The reaction Hf(NEtMe)4 → Hf(NEtMe)3* + NEtMe* (Hf(NEtMe)4 = tetrakis(ethylmethylamido)hafnium) at a full inhibitor layer of acetic acid (bound by AcOH → C2H3O2* + ½ H2; 7.4 per nm²) on clean (110) facet of W (10 Pa gas pressure, 1.48 nm² cell) was studied in transition-state theory on rev-vdW-DF2//r2SCAN+rVV10 (remark: not checked against measurements; a surface atom is drawn up, over an unknown barrier; from a constrained structure, not a true saddle; the inhibitors move aside, over an unknown barrier; with estimated vibrations), where its log10 of the rate constant of the reaction from the adsorbed state in s⁻¹ (250 °C) equals -60.4.
Within HSE06 ΔSCF on r2SCAN+rVV10 geometries, an N atom (bonded to C and W) of intact adsorbed W(NtBu)2(NMe2)2 on pristine (0001) facet of α-phase Al2O3 (surface coverage 0.73 nm⁻²) (remark: not checked against measurements; less sure, as electrons probably drifted into a level that the hole pulls down) is found to have a core-level N 1s binding-energy shift (relative to N bonded to C and W in gaseous W(NtBu)2(NMe2)2) of 1.45 eV.
Within rev-vdW-DF2, CH3C(N)NH2 adsorbed on the Co (0001) facet (remark: this method missed its lab check) is found to have a formation energy (against CH4(g), NH3(g) and H2(g)) of 1.25 eV.
an O vacancy with extra H and F, near the a-Al2O3/a-InGaZnO4 interface (within non-crystalline InGaZnO4, 6.4 Å from interface no. 1) was studied in r2SCAN (remark: one site in one model; the defect moves or rebonds away from this site; a lower structure may be missing; not checked against measurements), where its binding energy (positive if bound) relative to a free H atom and a free F atom (charge +2 before and after) equals 7.02 eV, its binding energy (positive if bound) relative to a free H atom and a free F atom (Fermi level at the VBM of amorphous InGaZnO4) equals 7.02 eV, its binding energy (positive if bound) relative to a free H atom and a free F atom (Fermi level at mid-gap of amorphous InGaZnO4) equals 7.02 eV and its binding energy (positive if bound) relative to a free H atom and a free F atom (Fermi level at the CBM of amorphous InGaZnO4) equals 7.02 eV.
Within ωB97M-V//ωB97X-D3(BJ), the gas-phase ion-pair formation e⁻ + HfMeCl2 → HfCl2⁺ + CH3⁻ + e⁻ (remark: not checked against measurements) is found to have a thermochemical threshold energy at 0 K of 10.64 eV.
Within DD-PBE0 on r2SCAN geometries, an extra Na atom in amorphous TiSi2O6 (charge +1, mean over cells) (remark: not checked against measurements; a learned potential made the glass) is found to have a barrier to migrate 10 Å from its lowest site of 0.66 eV.
vacant O site in amorphous In–Ga–Zn oxide (In:Ga:Zn = 2:1:3) (162-atom cell, configuration 1) was studied in HSE06 (relaxed in HSE06) (remark: a learned potential made the glass; not checked against measurements; corrected for the glass's own relaxation), where its long-range migration barrier from the deepest site (charge +2) equals 1.74 eV.
Within PBE0-D3(BJ)/SMD//B3LYP-D4 with 12 explicit outer waters, [Ge(C3H2O4)(OH)3(H2O)]⁻ = [Ge(C3H2O4)(OH)4]²⁻ + H⁺ (aqueous) (ligand, in any protonation state: malonate) (remark: the same calculation in ωB97M-V/SMD missed its lab check; the method's mean absolute error on like measurements is 2.2 log units; a species often fell apart among outer waters) is found to have a pKa at 25 °C of 5.2.
Within r2SCAN, the asymmetric 46.8° grain boundary (1 -12 8)/(14 -3 2) (Σ19) in fcc Rh (remark: not checked against measurements) is found to have a grain boundary energy of 1.38 J/m².
the gas-phase dissociative ionization e⁻ + Pt(CO)2 → Pt(CO) + CO⁺ + 2 e⁻ was studied in B2GP-PLYP-D3(BJ)//ωB97X-D3(BJ) (remark: not checked against measurements), where its thermochemical threshold energy at 0 K equals 16.17 eV.
Within scalar-relativistic r2SCAN, the isolated neutral Rb–I diatomic system (lowest-energy state found, separate α and β spatial orbitals) is found to have a net number of unpaired spins (0.7 Å apart) of 2, a net number of unpaired spins (0.8 Å apart) of 2, a net number of unpaired spins (0.9 Å apart) of 2, a net number of unpaired spins (1 Å apart) of 2, a net number of unpaired spins (1.1 Å apart) of 2 and a net number of unpaired spins (1.2 Å apart) of 2.
substitutional N at the O site in amorphous InGaZnO4 (EF at the CB minimum, chemical potentials set to half the N2 and O2 energies, oxygen site previously 1.82 Å from Ga, 2.01 Å from Zn and 2.11 Å from In) was studied in DD-PBE0 (remark: a learned potential made the glass; not checked against measurements, and a related check on crystals missed; one site in one model), where its formation energy (charge +1) equals 5.78 eV and its formation energy (charge -1) equals 3.05 eV.
D022 vanadium trialuminide was studied in RPBE + Boltzmann transport with electron-phonon scattering (remark: the same calculation in r2SCAN missed its lab check on Hall coefficients for a constant mean free path; may not be converged), where its ordinary weak-field Hall coefficient at 295 K (negative if electron-like) (field along a) equals -74.3 ×10⁻¹⁰ m³/C, its ordinary weak-field Hall coefficient at 295 K (negative if electron-like) (field along c) equals 53.4 ×10⁻¹⁰ m³/C, its ordinary weak-field Hall coefficient at 295 K (negative if electron-like) (averaged over directions) equals -31.7 ×10⁻¹⁰ m³/C and its phonon-limited Hall mobility at 295 K (from the means over directions) equals 87 cm²/(V s).
The reaction Si-H + CH3OH → Si-OCH3 + H2 of one molecule with one Si-H bond in SiN:H (amorphous, H content 20 at.%, model Si44N62H26) (one 1.47 Å bond sampled as typical, leaving H initially bonded to 1 Si, attacked Si lying 1.47 Å from its H neighbour and 1.69, 1.70 and 1.71 Å from its three N neighbours) was studied in PBE0-D3(BJ) on r2SCAN+rVV10 geometries (remark: not checked against measurements; the glass is a bond-switching model), where its energy of the molecule beside the bond before it reacts (relative to the free gas and the empty glass) equals -0.93 eV.
gaseous Pt(CO)2(SMe2) (name: dicarbonyl(dimethyl sulfide)platinum) was studied in ωB97M-V//ωB97X-D3(BJ), where its C 2p share of the extra electron's orbital in the relaxed anion equals 54 %, its O 2p share of the extra electron's orbital in the relaxed anion equals 18 %, its share of the extra electron's orbital in the relaxed anion that lies outside the free atoms' occupied shells equals 20 % and its root-mean-square radius of the extra electron's orbital in the relaxed anion equals 2.6 Å.
A full inhibitor layer of butyltrihydroxysilane (bound by Si(nBu)(OH)3 → SiC4H11O3* + H*, opening a bond of the surface) on methylated amorphous SiO2 with 2.8 Si-CH3/nm² and 1.4 OH/nm² (model of SiOCH) (1.45 nm² periodic slab, molecular surface concentration 2.8 nm⁻²) was studied in r2SCAN+rVV10 (remark: one patch of a glass that a learned potential made; the slab may have a lower form), where its diameter of the widest opening once the most weakly held molecule is removed equals 3.7 Å, its fraction of the surface covered by the molecules' van der Waals spheres equals 0.91, its diameter of the widest opening equals 1.7 Å and its mean height of the molecules' top atoms above the surface equals 4.9 Å.
Within vdW-DF2, C2H2 on NH-terminated TiN(111), with 1 ML NH in the next-layer N sites (associative (non-dissociative) adsorption at 1.08 nm⁻²) (remark: an idealized termination) is found to have a shortest bond from adsorbate C to surface N of 1.42 Å.
the gas-phase reaction CuMe → Cu + Me was studied in a collision-limit estimate on ωB97M(2)//PBE0-D3(BJ) (remark: not checked against measurements), where its log10 of an upper bound on the high-pressure rate constant in s⁻¹ (200 °C) equals -11.3, its log10 of an upper bound on the high-pressure rate constant in s⁻¹ (300 °C) equals -6.5 and its log10 of an upper bound on the high-pressure rate constant in s⁻¹ (400 °C) equals -3.2.
polar orthorhombic ZrO2 with Ce substituting for 9.38% of the cations (fully relaxed (zero stress), one Zr29Ce3O64 SQS realization, single ferroelectric domain, Voigt axes 1 ∥ long lattice vector and 3 ∥ P counted from fluorite) was studied in LDA (remark: not checked against measurements), where its elastic constant C11 equals 382 GPa, its elastic constant C22 equals 388 GPa, its elastic constant C33 equals 374 GPa, its elastic constant C23 equals 140 GPa, its elastic constant C13 equals 135 GPa and its elastic constant C12 equals 163 GPa.
the gas-phase reaction Ru(dmp)2 → Ru(dmp) + dmp (dmp: 3-dimethylaminopropyl) was studied in PBE0-D3(BJ) (remark: not checked against measurements; a ground state's spin is unsure), where its bond dissociation enthalpy at 298 K equals 370.4 kJ/mol and its reaction entropy at 298 K and 1 bar equals 251 J/(mol K).
SiH2I2 adsorbed on Si-terminated HfSi(210) (axes b < c < a) was studied in rev-vdW-DF2 (remark: some starts fell apart, so it may be short-lived), where its zero-point energy change on adsorption equals -0.03 eV, its net Bader charge on the adsorbate equals -0.82 e, its work function change on adsorption (one adsorbate per 1.07 nm²) equals 0.37 eV and its highest harmonic wavenumber of the adsorbate equals 1395 cm-1.
Within r2SCAN+rVV10, a freestanding (101)-oriented ZrO2 thin film 8 cation layers thick, cut from the ferroelectric orthorhombic Pca2_1 phase (biaxially strained by +3%, positive and negative faces capped with OH⁻ and H⁺ respectively, 1 of each per 39 Å² cell, polar axis [001]) (remark: not checked against measurements) is found to have a mean cation Bader charge in cation layer 7 (counted from the polarization's positive face) of 2.68 e and a mean cation Bader charge in cation layer 8 (counted from the polarization's positive face) of 2.60 e.
Within PBE0-D3(BJ)//ωB97X-D3(BJ), the F⁻ + Fe channel in DEA to gaseous FeF (remark: not checked against measurements; a ground state's spin is unsure) is found to have a thermochemical threshold energy at 0 K of 1.54 eV.
Within B2GP-PLYP-D3(BJ)//ωB97X-D3(BJ), gaseous Ti(OH) (name: hydroxotitanium) (remark: not checked against measurements; a ground state's spin is unsure) is found to have a vertical ionization energy of 6.49 eV, an adiabatic ionization energy of 6.43 eV, a vertical electron affinity of 0.68 eV and an adiabatic electron affinity of 0.74 eV.